## cubic indium oxide, chromium replacing indium (Cr_In), charge +2, spin 1/2, on the In site with 6 O at a mean 2.19 Å, about C2 symmetry, nucleus: In with 5 O at 2.14 to 2.17 Å, 3.47 Å from the atom with the most spin, mean of 2 alike
PBEsol on HSE06 geometries results
quadrupole coupling eQVzz/h of ¹¹⁵In: 242 MHz
net spin on the atom (in its Voronoi cell): 0.002 electrons

## InGaZnO4 (P2/m), N on O's site next to a vacancy of In, Ga and Zn ordered in rows, charge -1, spin 1/2, on the In site with 6 O at a mean 2.19 Å and the O site with 1 Ga and 3 In at a mean 2.15 Å, about C1 symmetry, nucleus: In with 5 O at 2.10 to 2.27 Å and 1 N at 2.23 Å, 2.23 Å from the atom with the most spin
r2SCAN on HSE06 geometries results
remark: this charge is never the stable one
quadrupole coupling eQVzz/h of ¹¹⁵In: -84.1 MHz
net spin on the atom (in its Voronoi cell): -0.003 electrons